r2SCAN with a full core hole run on a-InGaZnO4, O atom (neighbours Ga at 1.86 Å (which has 4 O), Ga at 2.04 Å (5 O), In at 2.15 Å (6 O)), pristine, quenched model 3, 1 eV broadening, energies calibrated against the measured ZnO peak (remark: such values missed their lab check; a learned potential made the glass) finished: O K-edge absorption onset at a cross section of 0.25 Mb = 531.43 eV, spectral centroid E_c of the oxygen K-edge absorption in the range 528 to 548 eV = 538.42 eV, position of the 1st of 3 absorption peaks at the O K edge = 534.3 eV, O K-edge XAS peak position (peak 2 of 3) = 539.4 eV, O K-edge XAS peak energy E_peak (3rd of 3) = 547.2 eV